{"compound": "R-type (AbA BcB) heterobilayer of MoSSe atop WSe2 (S-Mo-Se with S at the interface)", "system": "anion positions in capital letters, lowest plane first, strained to remove the lattice mismatch", "method": "optB86b-vdW", "remark": "not checked against measurements", "vacuum-aligned VBM (upper-side vacuum) [eV]": -4.696, "conduction band edge with respect to the vacuum level above the slab [eV]": -3.960}